Task: estimate the rigid-ion Morse (force field) result for Co$_{2}$Cr$_{3}$FeO$_{8}$ (R$\bar{3}$m) (remark: not the ground state).
Answer: isotropic shear modulus μ (Hill approximation) 73.75 GPa, modulus of elasticity (Hill average) 194.6 GPa, highest Gamma-point phonon wavenumber of the calculated cell 826.7 cm-1, energy of mixing ΔE$_{mix}$ (reference states: CoFe$_{2}$O$_{4}$ and CoCr$_{2}$O$_{4}$, both in space group Fd$\bar{3}$m) 0.480 meV atom⁻¹, VRH Poisson's ratio 0.320 and longitudinal acoustic velocity (polycrystalline average) 7.325 km s⁻¹